Simulation summary

When the complex formed by Ba on the Hf site and Sc on the Hf site in monoclinic hafnium oxide (P21/c) is calculated with HSE06 hybrid DFT (remark: the host may rearrange around Ba_Hf–Sc_Hf(0); the host may rearrange around Ba_Hf(+1); a lower state of Ba_Hf(+1) may be missing; the host may rearrange around Sc_Hf(+1)), the binding energy Eb (positive = bound) for Fermi level at the host's own trapped hole's level is 0.37 eV.